First-principles data

| Compound | Symmetry | Case | Functional | Result |
|---|---|---|---|---|
| ScNbAl$_4$ | F$\bar{4}$3m, No. 216 | - | MS1 | ΔE$_f$ -0.41 eV atom⁻¹ |
| ZrHf$_2$S$_2$Se$_4$ | P3m1, No. 156 | with the lattice vectors of ZrPt$_2$S$_2$Se$_4$ | r²SCAN+D3(BJ) | calculated VBM–CBM gap 0.21 eV |
| Y$_2$ZnPd$_3$ | R$\bar{3}$m, No. 166 | - | DFT (PBEsol) | ΔE$_f$ -0.78 eV atom⁻¹ |
| SrCaLi$_2$P$_2$ | P$\bar{3}$m1, No. 164 | - | r2SCAN meta-GGA | m$_e$* 0.49 m₀ |
| Ti$_2$Co | I4/mcm, No. 140 | - | HSE06 hybrid DFT | average DOS within approximately ±0.4 eV of the Fermi level 0.709 states/eV per atom; highest Γ-point phonon frequency of the simulation cell 320.5 cm-1 |
| Nb2SnS2Se4 | P3m1 | - | r²SCAN+D3(BJ)-ATM | average DOS within approximately ±0.2 eV of the Fermi level 0.489 states/eV per atom |
| AlNbO$_4$ | P2/c, No. 13 | - | r2SCAN meta-GGA | m$_e$* 1.45 m₀ |
| LiAuH$_2$ | R$\bar{3}$m, No. 166 | - | DFT (PBEsol) | minimum optical phonon frequency ω$_{min}$ at the Γ point (imaginary modes negative) 238.8 cm-1 |